{"compound": "Ca2MgCu4Ga3", "space_group": "#115", "method": "DFT-LDA", "density of states within about 0.2 eV of the Fermi level [states/eV per atom]": 0.454}
{"compound": "AuNiSn4", "space_group": "#119", "method": "WC", "density of states within about 0.2 eV of the Fermi level [states/eV per atom]": 0.501}
{"compound": "Co2NiCu", "space_group": "P21/m", "system": "+1.5% uniaxial strain along [100]", "method": "DFT (r2SCAN)", "density of states within about 0.2 eV of the Fermi level [states/eV per atom]": 0.900, "spin polarisation near the Fermi level [%]": -67.02, "largest spin moment on one atom [μB]": 1.975, "energy relative to the unstrained cell [meV/atom]": 1.837, "uniaxial stress, positive in tension [GPa]": 3.352}
{"compound": "Ni2SSe2", "space_group": "#166", "system": "3 GPa", "method": "rev-vdW-DF2", "density of states within about 0.2 eV of the Fermi level [states/eV per atom]": 0.606}
{"compound": "Au3AgIn3Sb2", "space_group": "#119", "system": "biaxially strained by -3% in the (110) plane", "method": "DFT (r2SCAN)", "density of states within about 0.2 eV of the Fermi level [states/eV per atom]": 0.273, "mean in-plane stress, positive in tension [GPa]": -2.030}
{"compound": "Mg4Sc5Ni", "space_group": "P4/mmm", "method": "hybrid DFT (HSE06)", "density of states within about 0.2 eV of the Fermi level [states/eV per atom]": 0.571, "shear modulus (Hill average) [GPa]": 29.65, "Young's modulus (Hill average) [GPa]": 75.57, "elastic constant C11 [GPa]": 113.5, "elastic constant C12 [GPa]": 15.83, "elastic constant C13 [GPa]": 46.03}
{"compound": "YFeC2", "space_group": "#129", "method": "OFR2", "density of states within about 0.2 eV of the Fermi level [states/eV per atom]": 0.450, "spin polarisation near the Fermi level [%]": -48.52, "largest spin moment on one atom [μB]": 1.055}
{"compound": "β-Cr2N", "space_group": "#162", "system": "4 GPa", "method": "DFT (r2SCAN)", "density of states within about 0.2 eV of the Fermi level [states/eV per atom]": 1.008}
{"compound": "Ca6Ga2O", "space_group": "#225", "method": "DFT (PBEsol)", "density of states within about 0.2 eV of the Fermi level [states/eV per atom]": 1.093, "elastic constant C11 [GPa]": 34.83, "elastic constant C12 [GPa]": 39.64, "elastic constant C44 [GPa]": 33.86}
{"compound": "Ir4Ni2Pd3", "space_group": "#71", "method": "DFT-LDA", "density of states within about 0.2 eV of the Fermi level [states/eV per atom]": 1.632}
{"compound": "CrPd3", "space_group": "I4/mmm", "system": "-0.8% biaxial strain in the (001) plane", "method": "PBEsol+SOC", "density of states within about 0.2 eV of the Fermi level [states/eV per atom]": 1.299, "largest spin moment on one atom [μB]": 2.685, "largest orbital moment on one atom, in size [μB]": 0.033}
{"compound": "Ba2RhPdSn4", "space_group": "Amm2", "system": "-3% biaxial strain in the (100) plane", "method": "vdW-DF-C09", "remark": "doubtful: the k-mesh, or the interpolation on it, may be too coarse", "density of states within about 0.2 eV of the Fermi level [states/eV per atom]": 0.453}
{"compound": "Ni3Ag2Al", "space_group": "#12", "method": "hybrid DFT (HSE06)", "remark": "doubtful: the k-mesh, or the interpolation on it, may be too coarse", "density of states within about 0.2 eV of the Fermi level [states/eV per atom]": 0.310}
{"compound": "Hf3Sn", "space_group": "#63", "method": "DFT (r2SCAN)", "density of states within about 0.2 eV of the Fermi level [states/eV per atom]": 0.689}
{"compound": "MgIrSn2", "space_group": "#63", "system": "-3% axial strain in the [001] direction", "method": "DFT (PBEsol)", "density of states within about 0.2 eV of the Fermi level [states/eV per atom]": 0.298, "energy relative to the unstrained cell [meV/atom]": 6.946, "uniaxial stress, positive in tension [GPa]": -3.604}
{"compound": "HoFe3Cu2", "space_group": "#191", "method": "DFT (PBEsol)", "density of states within about 0.2 eV of the Fermi level [states/eV per atom]": 1.823, "spin polarisation near the Fermi level [%]": -70.20, "largest spin moment on one atom [μB]": 3.608}
{"compound": "NpRh2Ge2", "space_group": "I4/mmm", "method": "r²SCAN+SOC", "density of states within about 0.2 eV of the Fermi level [states/eV per atom]": 0.665, "largest spin moment on one atom [μB]": 3.725, "largest orbital moment on one atom, in size [μB]": 1.593}
{"compound": "Ta3W", "space_group": "#71", "method": "DFT-LDA", "density of states within about 0.2 eV of the Fermi level [states/eV per atom]": 0.927, "mean Fermi velocity [10⁵ m/s]": 5.196}
{"compound": "TaNi3Si5", "space_group": "#44", "method": "DFT (r2SCAN)", "density of states within about 0.2 eV of the Fermi level [states/eV per atom]": 0.413}
{"compound": "NiPd5Si3", "space_group": "#119", "method": "HSEsol", "density of states within about 0.2 eV of the Fermi level [states/eV per atom]": 0.330}
{"compound": "Ru4RhNi", "space_group": "#156", "method": "v2-sregTM", "density of states within about 0.2 eV of the Fermi level [states/eV per atom]": 1.024}
{"compound": "Ag5Sn2", "space_group": "#2", "system": "(010) plane strained biaxially by +1.6%, remaining dimensions unchanged", "method": "TM", "density of states within about 0.2 eV of the Fermi level [states/eV per atom]": 0.330}
{"compound": "ordered Sn1.5Si0.5C3", "space_group": "#160", "method": "rev-vdW-DF2", "density of states within about 0.2 eV of the Fermi level [states/eV per atom]": 0.256}
{"compound": "CoPt4Ni3", "space_group": "I4/mmm", "system": "at 1.5 GPa", "method": "DFT (PBEsol)", "density of states within about 0.2 eV of the Fermi level [states/eV per atom]": 1.405, "spin polarisation near the Fermi level [%]": -57.05, "largest spin moment on one atom [μB]": 1.890, "magnetocrystalline anisotropy (positive for an easy axis) [meV/atom]": 0.635, "magnetocrystalline anisotropy per volume (positive for an easy axis) [MJ/m³]": 7.954, "orbital moment of the most magnetic element [μB]": 0.080}